Q: What does PBEsol give for FeGa5Ru4 (P4/mmm, No. 123)?
A: The lowest zone-centre optic mode frequency (negative when imaginary) is 70.55 cm⁻¹.

Q: What does HSE06 give for an I_Se center (5-fold site) in BaSe3 (Cmcm, No. 63) (1 in 24) (remark: doubtful: it includes the strain energy of another functional's geometry)?
A: The ΔE_sub is 0.08 eV.

Q: What does LDA give for a (110)-oriented ordered W0.5Mo0.5Al surface (P4mm, No. 99) (9.1 Å film) (remark: doubtful: it includes the strain energy of another functional's geometry)?
A: The specific surface energy is 2.16 J m-2.

Task: estimate the HSE12s result for a (11-20)-oriented Al3As2InN2 surface (P3m1, No. 156) (5.5 Å film) (remark: doubtful: this k-mesh is coarse for a metal).
Answer: E_vac − E_CBM 4.23 eV

Q: What does PBEsol+D3(BJ) give for InSTe (P2_1/c, No. 14) (remark: doubtful: it includes the strain energy of another functional's geometry)?
A: The ΔH_f is -0.38 eV/atom.

Q: What does PBEsol give for a (100)-oriented film of NbPd8 (about 8 Å thick ({110} on the underlying cubic axes), with Ni for the outermost Pd)?
A: The electron work function is 4.77 eV.

Task: estimate the HSE12s result for a (100)-oriented SnV7 surface (I4/mmm, No. 139) (10.6 Å film).
Answer: N(E) within ~0.2 eV of E_F 0.786 states/eV per atom

Q: What does r2SCAN give for an I_S center (site 3 of 3) in Cu2S3Si (Fdd2, No. 43) (1 in 12)?
A: The ΔE_sub is 2.28 eV.

Q: What does r2SCAN give for a neutral V_O center (site 3 of 3) in La2MoO6 (P2_1/c, No. 14) (36-atom cell) (remark: doubtful: two programs disagree under PBEsol)?
A: The total spin moment per cell is 2 Bohr magnetons and the max. atomic spin moment m_s is 0.477 Bohr magnetons.

Task: estimate the PET-MAD-S 1.6 (machine-learned potential) result for Al substituting for Ge in Ni5Ge3 (P63/mcm) (1 in 12).
Answer: ΔE_sub -0.68 eV

Q: What does HSE06 give for Hf2FeIn (P4/mmm)?
A: The N(E) within ~0.4 eV of E_F is 0.485 states/eV per atom.

Task: estimate the HISS result for Cu2MgSe3SiTe (Cm, No. 8).
Answer: theoretical widest DOS gap near the Fermi level E_F 2.330 eV and theoretical gap between the highest occupied and lowest unoccupied levels 2.330 eV

Q: What does PBEsol give for Bi3In4S8Sb (R-3m, No. 166)?
A: The atomic volume is 24.9 Å3/atom.

Q: What does PBEsol give for BeMgO4Zn2 (I-42m, No. 121)?
A: The static k value is 8.1.

Q: What does vdW-DF-C09 give for Li2AgAsSe2S2 (Fmm2)?
A: The ΔH_f is -0.54 eV/atom.

Q: What does PBEsol+D3(BJ) give for SrAu3Ga2 (P6/mmm) (remark: doubtful)?
A: The N(E) within ~0.4 eV of E_F is 0.436 states/eV per atom.